Simulation summary

[r²SCAN+DMFT at 600 K with U = 6 eV] La3Mn4Sn4 (space group Immm), u: 6.0, double counting: following, bands: r2scan, kelvin: 600: proportion of states on the magnetic ions at the poorer edge of the DMFT band gap, defined as 0 if the gap is absent or set by a broad band = 0.00 %
[HSE06] cadmium pyroarsenate (space group C2/c): calculated band-gap energy = 3.73 eV
[r²SCAN+U] double perovskite Sr2CoTeO6: ρ = 6.02 g/cm3, E_compound − E_competing phases = -42 meV atom⁻¹
[optB86b-vdW] selenium diiodide (space group P42/mnm): calculated direct gap E_g^dir = 0.89 eV